Computed values

Within GGA-PBEsol, HfPbO₂S (P4/mmm) (under 2.5 GPa pressure) is found to have a mean atomic volume of 16.8 Å3/atom. CdZnO2 (P3m1) (+1.5% biaxial strain in the (0001) plane) was studied in PET-OMat-S (machine-learned potential), where its lowest q = 0 optical phonon frequency ν_opt (minus sign if imaginary) equals 75.45 cm-1. Mn3SnN (P-4m2) was studied in optB88-vdW, where its net magnetization equals 0.00 μB/atom. Experiment gives Mn3SnN (perovskite, Pm-3m) a saturation moment per atom of 0.396 μB (ferromagnetic, per Mn atom). MoVS4 (P-6m2) (+2% uniaxial strain along [1-100], other dimensions held) was studied in GGA-PBEsol, where its DOS within ~0.2 eV of EF equals 0.327 states/eV per atom, its near-EF spin polarization equals -40.35 % and its maximum site-projected spin moment equals 0.758 μB. ordered Hf₀.₅Ti₀.₅N (P6̄m2) was studied in GGA-PBE, where its E_form equals -1.63 eV per atom. Within GGA-PBEsol, ordered Ta₀.₅Nb₀.₅Ru (P4mm) (ε_biax = +1.5% in the (110) plane) is found to have a mean atomic volume of 15.8 Å3/atom. Within GGA-PBE, full-Heusler InCo₂Fe is found to have a net magnetization of 1.28 μB/atom. Within r²SCAN, ZrTi₄Nb₃N₈ (zirconium titanium niobium nitride) (R3m) (+1% axial strain in the [0001] direction) is found to have a mean atomic volume of 10.3 Å3/atom. Ti₂CN (P4/mmm) (+1.6% axial strain in the [100] direction) was studied in GGA-PBEsol, where its c lattice constant equals 4.240 angstrom, its D_calc equals 5.226 g/cc, its mean nearest-neighbor separation equals 2.120 angstrom, its shortest Ti–neighbor distance in the first coordination shell equals 2.120 angstrom, its distance from Ti to its farthest first-shell neighbor equals 2.136 angstrom and its mean transverse normal strain equals -0.323 %. cubic PrO₂ was studied in HSE03, where its maximum site-projected spin moment equals 1.277 μB. Measurements on it find an ordered moment of 0.6 μB (for Pr, low temperature, approximate value). Within GGA-PBE, CoSi (cobalt monosilicide) (F4̄3m) is found to have a mean atomic volume of 16.5 Å3/atom. CrFeB₂ (chromium iron boride) (I4₁md) was studied in SevenNet-l3i5 (machine-learned potential), where its K0 equals 256 GPa. Within GGA-PBE, the Ti-Co-Sn compound Ti₄CoSn₂ (I4/mcm) is found to have a maximum site-projected spin moment of 0.000 μB. W₂V₂CN₃ (Pmm2) (ε_biax = +1% in the (001) plane) was studied in PW91, where its mean atomic volume equals 9.9 Å3/atom. Ba2ZrTiO6 (P4/mmm) (+1.5% biaxial strain in the (001) plane) was studied in GGA-PBE, where its elastic strain energy equals 5.829 meV/atom and its half-trace of the in-plane stress tensor (compression negative) equals 4.504 GPa. Within PBE+U, FeReVO6 (P42nm) is found to have an E_form of -2.08 eV per atom.